Calculated properties

compound, system, functional, remark, result
bare InP(110), "surface In atom (bonded to 3 P, and to O of the adsorbate; 0.5 Å below the adsorbate-free surface's top heavy atom; one of 2 alike) beside the adsorbed product of the step MoO2Cl2 → MoO2Cl* + Cl*, coverage 0.68 per nm²", HSE06 ΔSCF on r²SCAN+rVV10 geometries, "its lab check passed, but had no case like this; the product may have lower forms", In 3d5/2 core-level shift with respect to the substrate line 0.07 eV
H-covered Si(100)-p(2×1) with all dimers doubly occupied (one H per dimer Si), "In atom (in CH3In; bonded to C, and to 2 Si of the surface) of reacted InMe3 (split into CH3In (on Si) and 2 × CH3 (on Si)), coverage 0.85 per nm²", HSE06 ΔSCF on r²SCAN+rVV10 geometries, not checked against measurements; other products may be lower, In 3d5/2 core-level shift vs. In bonded to 3 C in gas-phase TMIn -1.35 eV
(101) face of alpha-cristobalite SiO₂ with 2.4 O-bound trimethylsilyl groups and 2.4 OH groups per square nanometre, "In atom (bonded to 3 C, and to O of the surface) of intact adsorbed InMe3, coverage 0.61 per nm²", r²SCAN ΔSCF on r²SCAN+rVV10 geometries, not checked against measurements; one of several forms of this termination, In 3d5/2 core-level shift vs. In bonded to 3 C in gas-phase TMIn -1.80 eV; initial-state part of the In 3d5/2 shift (relative to In bonded to 3 C in gaseous InMe3) -0.84 eV; final-state (screening) part of the In 3d5/2 shift (relative to In bonded to 3 C in gaseous InMe3) -0.96 eV
hydroxyl-terminated bixbyite In₂O₃(111) with 3.4 bridging OH groups per square nanometer, "surface In atom (bonded to 5 O, and to N of the adsorbate; 1.0 Å below the adsorbate-free surface's top heavy atom) beside the adsorbed product of the step O-H* + Hf(NEtMe)4 → O-Hf(NEtMe)3* + HNEtMe, coverage 0.56 per nm²", r²SCAN ΔSCF on r²SCAN+rVV10 geometries, "its lab check passed, but had no case like this; the product may have lower forms", In 3d5/2 core-level shift with respect to the substrate line 0.01 eV; ΔBE_initial(In 3d5/2) vs. substrate peak 0.00 eV; In 3d5/2 final-state shift vs. the substrate line 0.01 eV
gaseous indium trichloride (InCl3), "In atom (bonded to 3 Cl), isolated molecule", RPBE ΔSCF on r²SCAN+rVV10 geometries, "its lab check passed, but lacked some of these elements", In 3d5/2 core-level shift vs. In bonded to 3 C in gas-phase TMIn 2.66 eV
clean Rh(111) surface, "In atom (in ClIn; bonded to Cl, and to 3 Rh of the surface) of reacted InCl3 (split into ClIn (on Rh) and 2 × Cl (on Rh)), coverage 1.01 per nm²", r²SCAN ΔSCF on r²SCAN+rVV10 geometries, not checked against measurements; other products may be lower, "In 3d5/2 chemical shift from indium bonded to 3 Cl in the free InCl₃ molecule, vacuum-referenced by adding the adsorbate-free surface's work function -4.30 eV; initial-state In 3d5/2 binding energy shift (vs. In bound to 3 Cl in gaseous InCl₃, work function of the adsorbate-free surface added) -1.10 eV; screening contribution ΔE_scr to the In 3d5/2 XPS shift from In with 3 Cl nearest neighbours in InCl₃ vapour, after adding the surface's pre-adsorption work function -3.20 eV"
clean a-InGaZnO₄ slab, "In atom (bonded to 3 N, and to 2 O of the surface) of intact adsorbed In(NMe2)3, coverage 0.86 per nm²", HSE06 ΔSCF on r²SCAN+rVV10 geometries, "its lab check passed, but had no case like this; one small patch, and a learned potential made the glass", In 3d5/2 core-level shift with respect to the substrate line 0.33 eV
amorphous Al2O3 with 7.2 F per nm², "In atom (bonded to 3 C, and to F of the surface) of intact adsorbed InMe3, coverage 0.90 per nm²", HSE06 ΔSCF on r²SCAN+rVV10 geometries, "not checked against measurements; one small patch, and a learned potential made the glass; the surface is metastable, as it has a lower form; at best metastable, as a reacted form is lower; a bond of the surface opens", In 3d5/2 core-level shift vs. In bonded to 3 C in gas-phase TMIn 1.64 eV
Si₀.₅Ge₀.₅(100)-(2×1):H with one H per dimer atom, "In atom (in CH3In; bonded to C, and to 2 Ge of the surface) of reacted InMe3 (split into CH3In (on Ge) and 2 × CH3 (on Si)), coverage 0.82 per nm²", PBEsol ΔSCF on r²SCAN+rVV10 geometries, not checked against measurements; one random arrangement of the alloy; other products may be lower, In 3d5/2 core-level shift vs. In bonded to 3 C in gas-phase TMIn -1.30 eV
clean Ir(111) surface, "In atom (in Cl2In; bonded to 2 Cl, and to 3 Ir of the surface) of reacted InCl3 (split into Cl2In (on Ir) and Cl (on Ir)), coverage 0.98 per nm²", r²SCAN ΔSCF on r²SCAN+rVV10 geometries, not checked against measurements; other products may be lower, "In 3d5/2 chemical shift from indium bonded to 3 Cl in the free InCl₃ molecule, vacuum-referenced by adding the adsorbate-free surface's work function -3.78 eV; initial-state In 3d5/2 binding energy shift (vs. In bound to 3 Cl in gaseous InCl₃, work function of the adsorbate-free surface added) -0.75 eV; screening contribution ΔE_scr to the In 3d5/2 XPS shift from In with 3 Cl nearest neighbours in InCl₃ vapour, after adding the surface's pre-adsorption work function -3.03 eV"
clean Al(111) surface, "In atom (in C2H6In; bonded to 2 C, and to 2 Al of the surface) of reacted InMe3 (split into C2H6In (on Al) and CH3 (on Al)), coverage 0.91 per nm²", r²SCAN ΔSCF on r²SCAN+rVV10 geometries, not checked against measurements; other products may be lower, "core-level In 3d5/2 binding-energy shift (relative to In bonded to 3 C in gaseous InMe3, after adding the adsorbate-free surface's work function) -2.63 eV; initial-state part of the In 3d5/2 shift (relative to In bonded to 3 C in gaseous InMe3, after adding the adsorbate-free surface's work function) 0.46 eV; final-state (screening) part of the In 3d5/2 shift (relative to In bonded to 3 C in gaseous InMe3, after adding the adsorbate-free surface's work function) -3.09 eV"
bare CoSi₂(111) slab whose topmost trilayer is Si–Co–Si, "In atom (bonded to 3 Cl, and to Co and Si of the surface) of intact adsorbed InCl3, coverage 0.91 per nm²", PBEsol ΔSCF on r²SCAN+rVV10 geometries, "not checked against measurements; at best metastable, as a reacted form is lower", "In 3d5/2 chemical shift from indium bonded to 3 Cl in the free InCl₃ molecule, vacuum-referenced by adding the adsorbate-free surface's work function -3.35 eV"
(0001)-oriented β-Si₃N₄ with surface concentrations of 6.0 × 10¹⁴ NH₂/cm² and 6.0 × 10¹⁴ NH/cm², "In atom (in C2H6In; bonded to 2 C, and to 2 N of the surface) of the adsorbed product of the step N-H* + InMe3 → N-InMe2* + CH4, coverage 0.67 per nm²", HSE06 ΔSCF on r²SCAN+rVV10 geometries, not checked against measurements; the product may have lower forms, In 3d5/2 core-level shift vs. In bonded to 3 C in gas-phase TMIn -2.76 eV
pristine (010) facet of Pnma NiSi (smallest lattice constant b), "In atom (in CH3In; bonded to C, and to 2 Ni and 2 Si of the surface) of reacted InMe3 (split into CH3In (on Ni and Si) and 2 × CH3 (on Si)), coverage 0.89 per nm²", r²SCAN ΔSCF on r²SCAN+rVV10 geometries, "not checked against measurements; the thin slab distorts; the surface is metastable, as it has a lower form; other products may be lower", "core-level In 3d5/2 binding-energy shift (relative to In bonded to 3 C in gaseous InMe3, after adding the adsorbate-free surface's work function) -1.94 eV; initial-state part of the In 3d5/2 shift (relative to In bonded to 3 C in gaseous InMe3, after adding the adsorbate-free surface's work function) 1.20 eV; final-state (screening) part of the In 3d5/2 shift (relative to In bonded to 3 C in gaseous InMe3, after adding the adsorbate-free surface's work function) -3.14 eV"
clean Cu(111) surface, "In atom (in ClIn; bonded to Cl, and to 3 Cu of the surface) of reacted InCl3 (split into ClIn (on Cu) and 2 × Cl (on Cu)), coverage 1.14 per nm²", RPBE ΔSCF on r²SCAN+rVV10 geometries, not checked against measurements; other products may be lower, "In 3d5/2 chemical shift from indium bonded to 3 Cl in the free InCl₃ molecule, vacuum-referenced by adding the adsorbate-free surface's work function -4.13 eV"
bare MgO(100) surface, "In atom (bonded to 3 C, and to O of the surface) of intact adsorbed InMe3, coverage 0.71 per nm²", r²SCAN ΔSCF on r²SCAN+rVV10 geometries, not checked against measurements, In 3d5/2 core-level shift vs. In bonded to 3 C in gas-phase TMIn -2.02 eV; initial-state part of the In 3d5/2 shift (relative to In bonded to 3 C in gaseous InMe3) -0.89 eV; final-state (screening) part of the In 3d5/2 shift (relative to In bonded to 3 C in gaseous InMe3) -1.13 eV